Formula, Case, Theory, Remark, "log10 of the rate coefficient for crossing the barrier, in s⁻¹, at 400 °C", "log10 of the rate coefficient for crossing the barrier, in s⁻¹, at 600 °C", "log10 of the rate coefficient for crossing the barrier, in s⁻¹, at 800 °C", "log10 of the rate coefficient for crossing the barrier, in s⁻¹, at 1000 °C"
otherwise adsorbate-free Si(001)-2×1 at +3.0% in-plane strain, "reaction H* + H* → H2(g) (recombinative desorption) at neighbouring atoms of two dimers in one row (Si-H and Si-H), 2.51 nm² supercell", transition-state theory on rev-vdW-DF2//r2SCAN+rVV10, r2SCAN+rVV10 missed its lab check on barriers; a bare dimer is flat rather than buckled in some state; on this stretched face a flat dimer may be lower, -0.6, 2.8, 4.9, 6.3